Simulation summary

Crystal; Space group; Case; Method; Seebeck coefficient with 10¹⁹ electrons per cm³ at 300 K, with scattering in proportion to the density of states [μV/K]; Seebeck coefficient with 10¹⁹ holes per cm³ at 300 K, with scattering in proportion to the density of states [μV/K]
Al2 Ge1 Mg1 N4; I-42m, no. 121; temperature: 300, bands: hse06, doping: 19; Boltzmann transport with scattering in proportion to the density of states (r²SCAN's bands fitted to HSE06's, with spin-orbit coupling); -168; 433
Bi1 Sb3 Te6; R3m, no. 160; temperature: 300, bands: hse06, doping: 19; Boltzmann transport with scattering in proportion to the density of states (r²SCAN's bands fitted to HSE06's, with spin-orbit coupling); -103; 138
Sb2 Se2 Te1; R-3m, no. 166; temperature: 300, bands: hse06, doping: 19; Boltzmann transport with scattering in proportion to the density of states (r²SCAN's bands fitted to HSE06's, with spin-orbit coupling); -66; 106
wurtz-stannite copper zinc silicon sulfide; -; temperature: 300, bands: hse06, doping: 19; Boltzmann transport with scattering in proportion to the density of states (r²SCAN's bands fitted to HSE06's, with spin-orbit coupling); -102; 253
Bi3 Sc1 Se6; P21/m, no. 11; temperature: 300, bands: hse06, doping: 19; Boltzmann transport with scattering in proportion to the density of states (r²SCAN's bands fitted to HSE06's, with spin-orbit coupling); -173; 237